Calculated properties

| Crystal | Functional | Remark | Result |
|---|---|---|---|
| amorphous As49Sb16S22Se13 | r²SCAN+rVV10 | a learned potential made the glass | harmonic heat capacity (100 K) 0.223 J/(g K); harmonic heat capacity (150 K) 0.272 J/(g K); harmonic heat capacity (200 K) 0.297 J/(g K); harmonic heat capacity (250 K) 0.311 J/(g K); harmonic heat capacity (300 K) 0.319 J/(g K); harmonic heat capacity (400 K) 0.327 J/(g K) |
| amorphous Hf42Si24Zr23Al11 oxide | r²SCAN+rVV10 | a learned potential made the glass | harmonic heat capacity (500 K) 0.463 J/(g K); harmonic heat capacity (600 K) 0.483 J/(g K) |
| melt-quenched amorphous AgSe9 | r²SCAN+rVV10 | a learned potential made the glass | harmonic heat capacity (100 K) 0.229 J/(g K); harmonic heat capacity (150 K) 0.264 J/(g K); harmonic heat capacity (200 K) 0.280 J/(g K); harmonic heat capacity (250 K) 0.288 J/(g K); harmonic heat capacity (300 K) 0.293 J/(g K); harmonic heat capacity (400 K) 0.298 J/(g K) |
| melt-quenched amorphous SiN0.124 (density 2.247 g/cm³) | r²SCAN+rVV10 | a learned potential made the glass | harmonic heat capacity (500 K) 0.850 J/(g K); harmonic heat capacity (600 K) 0.875 J/(g K) |
| amorphous Fe67B15Mo10Al8 | r2SCAN | a learned potential made the glass | harmonic heat capacity (500 K) 0.464 J/(g K); harmonic heat capacity (600 K) 0.471 J/(g K) |
| melt-quenched amorphous hafnium aluminum silicon oxide (Al/(Hf+Al+Si) = 0.28, Si/(Hf+Al+Si) = 0.24) | r²SCAN+rVV10 | a learned potential made the glass | harmonic heat capacity (500 K) 0.467 J/(g K); harmonic heat capacity (600 K) 0.489 J/(g K) |
| amorphous Ge75Nb18Bi7 oxide | r²SCAN+rVV10 | a learned potential made the glass; the cells have voids | harmonic heat capacity (100 K) 0.205 J/(g K); harmonic heat capacity (150 K) 0.294 J/(g K); harmonic heat capacity (200 K) 0.363 J/(g K); harmonic heat capacity (250 K) 0.417 J/(g K); harmonic heat capacity (300 K) 0.460 J/(g K); harmonic heat capacity (400 K) 0.519 J/(g K) |
| amorphous Si95Ca5 oxynitride with 52% N | r²SCAN+rVV10 | a learned potential made the glass | harmonic heat capacity (500 K) 0.953 J/(g K); harmonic heat capacity (600 K) 1.02 J/(g K) |
| melt-quenched amorphous Se-S-As (27 at.% S and 5 at.% As, balance Se) | r²SCAN+rVV10 | a learned potential made the glass | harmonic heat capacity (500 K) 0.367 J/(g K); harmonic heat capacity (600 K) 0.370 J/(g K) |
| amorphous In47Zn30Ga23 oxide | r²SCAN+rVV10 | a learned potential made the glass | harmonic heat capacity (500 K) 0.479 J/(g K); harmonic heat capacity (600 K) 0.492 J/(g K) |
| melt-quenched amorphous Al21.7O65.2P13 | r²SCAN+rVV10 | a learned potential made the glass | harmonic heat capacity (500 K) 0.976 J/(g K); harmonic heat capacity (600 K) 1.04 J/(g K) |
| melt-quenched amorphous GeTe6 | r²SCAN+rVV10 | a learned potential made the glass | harmonic heat capacity (500 K) 0.206 J/(g K); harmonic heat capacity (600 K) 0.207 J/(g K) |
| melt-quenched amorphous Te-Ge-Se-Ag (26 at.% Ge, 24 at.% Se and 7 at.% Ag, balance Te) | r²SCAN+rVV10 | a learned potential made the glass | harmonic heat capacity (100 K) 0.191 J/(g K); harmonic heat capacity (150 K) 0.218 J/(g K); harmonic heat capacity (200 K) 0.230 J/(g K); harmonic heat capacity (250 K) 0.236 J/(g K); harmonic heat capacity (300 K) 0.240 J/(g K); harmonic heat capacity (400 K) 0.244 J/(g K) |
| a-Ti-Zr-Ni (27 at.% Zr and 26 at.% Ni, balance Ti) | r2SCAN | a learned potential made the glass | harmonic heat capacity (500 K) 0.391 J/(g K); harmonic heat capacity (600 K) 0.394 J/(g K) |
| melt-quenched amorphous Te-Ge-Sb (29 at.% Ge and 20 at.% Sb, balance Te) | r²SCAN+rVV10 | a learned potential made the glass | harmonic heat capacity (100 K) 0.182 J/(g K); harmonic heat capacity (150 K) 0.203 J/(g K); harmonic heat capacity (200 K) 0.212 J/(g K); harmonic heat capacity (250 K) 0.217 J/(g K); harmonic heat capacity (300 K) 0.219 J/(g K); harmonic heat capacity (400 K) 0.222 J/(g K) |
| melt-quenched amorphous zirconium zinc oxide (Zn/(Zr+Zn) = 0.28) | r²SCAN+rVV10 | a learned potential made the glass | harmonic heat capacity (100 K) 0.190 J/(g K); harmonic heat capacity (150 K) 0.292 J/(g K); harmonic heat capacity (200 K) 0.371 J/(g K); harmonic heat capacity (250 K) 0.428 J/(g K); harmonic heat capacity (300 K) 0.469 J/(g K); harmonic heat capacity (400 K) 0.520 J/(g K) |
| melt-quenched amorphous Te-Sb-Ge (24 at.% Sb and 14 at.% Ge, balance Te) | r²SCAN+rVV10 | a learned potential made the glass | harmonic heat capacity (500 K) 0.209 J/(g K); harmonic heat capacity (600 K) 0.209 J/(g K) |
| melt-quenched amorphous Se-Sb-Ge (18 at.% Sb and 15 at.% Ge, balance Se) | r²SCAN+rVV10 | a learned potential made the glass | harmonic heat capacity (100 K) 0.208 J/(g K); harmonic heat capacity (150 K) 0.245 J/(g K); harmonic heat capacity (200 K) 0.262 J/(g K); harmonic heat capacity (250 K) 0.272 J/(g K); harmonic heat capacity (300 K) 0.277 J/(g K); harmonic heat capacity (400 K) 0.283 J/(g K) |
| a-Ti-B-W (30 at.% B and 6 at.% W, balance Ti) | r2SCAN | a learned potential made the glass | harmonic heat capacity (500 K) 0.514 J/(g K); harmonic heat capacity (600 K) 0.526 J/(g K) |
| melt-quenched amorphous hafnium aluminum titanium oxide (Al/(Hf+Al+Ti) = 0.3, Ti/(Hf+Al+Ti) = 0.11) | r²SCAN+rVV10 | a learned potential made the glass | harmonic heat capacity (500 K) 0.419 J/(g K); harmonic heat capacity (600 K) 0.435 J/(g K) |
| melt-quenched amorphous Hf-Si-O (cation ratio Hf:Si = 95:5) | r²SCAN+rVV10 | a learned potential made the glass | harmonic heat capacity (500 K) 0.327 J/(g K); harmonic heat capacity (600 K) 0.339 J/(g K) |
| melt-quenched amorphous Se-Ge (32 at.% Ge, balance Se) | r²SCAN+rVV10 | a learned potential made the glass | harmonic heat capacity (100 K) 0.215 J/(g K); harmonic heat capacity (150 K) 0.261 J/(g K); harmonic heat capacity (200 K) 0.284 J/(g K); harmonic heat capacity (250 K) 0.297 J/(g K); harmonic heat capacity (300 K) 0.305 J/(g K); harmonic heat capacity (400 K) 0.313 J/(g K) |
| melt-quenched amorphous hafnium tantalum aluminum zirconium oxide (Ta/(Hf+Ta+Al+Zr) = 0.12, Al/(Hf+Ta+Al+Zr) = 0.1, Zr/(Hf+Ta+Al+Zr) = 0.07) | r²SCAN+rVV10 | a learned potential made the glass | harmonic heat capacity (500 K) 0.351 J/(g K); harmonic heat capacity (600 K) 0.363 J/(g K) |
| melt-quenched amorphous zirconium hafnium titanium lanthanum oxide (Hf/(Zr+Hf+Ti+La) = 0.35, Ti/(Zr+Hf+Ti+La) = 0.17, La/(Zr+Hf+Ti+La) = 0.09) | r²SCAN+rVV10 | a learned potential made the glass | harmonic heat capacity (500 K) 0.439 J/(g K); harmonic heat capacity (600 K) 0.454 J/(g K) |